r2SCAN meta-GGA predicts that Co3GeSn5 (001) in C2/m, no. 12 (remark: perhaps lowered by a distortion) has a surface energy γ of 0.99 J m⁻².
DFT (PBEsol) gives the (001) surface of Ba3PdCd3 in Imm2 a surface energy γ of 0.31 J m⁻².
r2SCAN meta-GGA gives NiPdSi2 (120) in Pmc21, no. 26 (non-spin-polarized) a surface energy γ of 1.54 J m⁻².
r²SCAN+rVV10 predicts that Fe2Ru4Y3 (102) in P-1, no. 2 has a surface energy γ of 2.25 J m⁻².
r2SCAN meta-GGA gives F3Mo (11-26) in R-3c, no. 167 (remark: may be polar) a surface energy γ of 0.98 J m⁻².
r2SCAN meta-GGA gives Bi2NiO6 (100) in P42/mnm, no. 136 a surface energy γ of 1.03 J m⁻².
r2SCAN meta-GGA predicts that CPbSc3 (310) in Pm-3m, no. 221 has a surface energy γ of 1.60 J m⁻².
r2SCAN meta-GGA predicts that IrTaTi4 (101) in C2/m, no. 12 has a surface energy γ of 2.32 J m⁻².
r2SCAN meta-GGA gives AlDyFe2 (01-11) in P-3m1, no. 164 a surface energy γ of 1.61 J m⁻².
r2SCAN meta-GGA predicts that AlCo3 (110) in Fm-3m, no. 225 has a surface energy γ of 2.18 J m⁻².
r²SCAN+rVV10 predicts that Ga4Ge4La3 (110) in P2/m, no. 10 has a surface energy γ of 1.03 J m⁻².
r2SCAN meta-GGA predicts that HfNiRh2 (111) in P4/mmm, no. 123 has a surface energy γ of 2.26 J m⁻².
r2SCAN meta-GGA predicts that CN3Zr4 (01-18) in R-3m, no. 166 has a surface energy γ of 1.61 J m⁻².
r2SCAN meta-GGA predicts that orthorhombic perovskite LaO3Y (100) has a surface energy γ of 1.11 J m⁻².
r²SCAN+rVV10 predicts that AsBe2P3Sn2 (111) in C2, no. 5 (remark: may be polar) has a surface energy γ of 1.10 J m⁻².
r2SCAN meta-GGA predicts that Al24Ga7N32Ni (100) in Cm, no. 8 has a surface energy γ of 2.14 J m⁻².